First-principles data

HSE06 run on RuY3O6 (No. 148), neutral Y-on-Ru antisite (Y_Ru) (site 1 of 2), calculated in a cell of 40 atoms finished: theoretical energy separation between the highest filled and lowest empty states = 0.649 eV, net spin magnetisation per cell = 3 μB, max. atomic spin moment m_s = 1.272 μB
OFR2 run on PtSbAs (No. 198), neutral Sb-on-As antisite (Sb_As), calculated in a cell of 48 atoms finished: theoretical energy separation between the highest filled and lowest empty states = 0.000 eV
optPBE-vdW run on Bi2Pt2HfMg (No. 43), neutral native Hf interstitial (Hf_i), calculated in a cell of 24 atoms finished: theoretical energy separation between the highest filled and lowest empty states = 0.000 eV
PBEsol run on SnGe2Si4 (No. 160), neutral vacancy on the Si sublattice (V_Si) (site 5 of 8), calculated in a cell of 42 atoms (remark: doubtful: it relaxed to a cell whose proportions differ from the given one's by over 8%) finished: theoretical energy separation between the highest filled and lowest empty states = 0.000 eV
PBEsol run on ordered CdS0.625Se0.125Te0.25 (No. 25), As replacing Te (As_Te), 1/4 substitution finished: theoretical energy separation between the highest filled and lowest empty states = 0.000 eV
PBEsol run on zirconium monosulfide (No. 109), Bi replacing Zr (Bi_Zr), 1/18 substitution finished: theoretical energy separation between the highest filled and lowest empty states = 0.000 eV
LDA run on stannite copper cadmium tin sulphide, Hg replacing Cd (Hg_Cd), 1/4 substitution finished: theoretical energy separation between the highest filled and lowest empty states = 0.027 eV
LDA run on ordered In0.875Ga0.125Se (No. 156), neutral In-on-Se antisite (In_Se) (site 7 of 8), calculated in a cell of 48 atoms finished: theoretical energy separation between the highest filled and lowest empty states = 0.000 eV
r2SCAN+rVV10 run on barite-type barium chromate(VI), vanadium replacing Cr, 1/8 substitution finished: theoretical energy separation between the highest filled and lowest empty states = 1.005 eV
HISS+SOC run on ordered Ga0.5Al0.5As0.25Sb0.75 (No. 8) finished: theoretical energy separation between the highest filled and lowest empty states = 0.150 eV
HISS run on strontium orthogermanate (No. 14), Pt replacing Ge (Pt_Ge), 1/4 substitution finished: theoretical energy separation between the highest filled and lowest empty states = 2.468 eV, net spin magnetisation per cell = 2 μB, max. atomic spin moment m_s = 0.865 μB
r2SCAN run on stannite ZnCu2SiTe4 (No. 121), Bi replacing Zn (Bi_Zn), 1/4 substitution finished: theoretical energy separation between the highest filled and lowest empty states = 0.000 eV